{"formula": "NbWS4", "sg": "Pmma", "case": "neutral W-on-Nb antisite, 24-atom cell, from the pure elements", "xc": "PET-MAD-S 1.6 (machine-learned potential)", "remark": "doubtful: it includes the strain energy of another functional's geometry", "formation energy [eV]": 0.73}
{"formula": "Mo2RuCo", "sg": "P4/mmm", "case": "neutral Ru antisite on the Mo site, 32-atom cell, chemical potentials of the pure elements", "xc": "DFT-r2SCAN", "formation energy [eV]": -0.07}
{"formula": "In5Al3P2Sb6", "sg": "Pm", "case": "neutral F interstitial, 32-atom cell, chemical potentials of the pure elements", "xc": "DFT-PBEsol", "formation energy [eV]": -2.70}
{"formula": "SiGe", "sg": "R-3m", "case": "neutral Si interstitial, 64-atom host supercell, Ge-rich regime", "xc": "DFT-PBEsol", "remark": "doubtful", "formation energy [eV]": 3.19}
{"formula": "ditungsten boride", "sg": "I4/mcm", "case": "neutral N interstitial, 24-atom host supercell, B-rich regime", "xc": "DFT-PBEsol", "formation energy [eV]": 2.14}
{"formula": "HfCoNiSi2", "sg": "I-4m2", "case": "neutral Si antisite on the Ni site, 25-atom cell, chemical potentials of the pure elements", "xc": "DFT-PBE", "formation energy [eV]": 1.42}
{"formula": "Ba4In2S5Te2", "sg": "P4/mbm", "case": "neutral S-on-Te antisite, 26-atom cell, from the pure elements", "xc": "DFT (LDA)", "remark": "doubtful: it includes the strain energy of another functional's geometry", "formation energy [eV]": -0.26}
{"formula": "MoAlB MAB phase", "sg": "Cmcm", "case": "neutral Mo vacancy, 30-atom cell, from the pure elements", "xc": "rSCAN", "remark": "doubtful: it includes the strain energy of another functional's geometry", "formation energy [eV]": 2.81}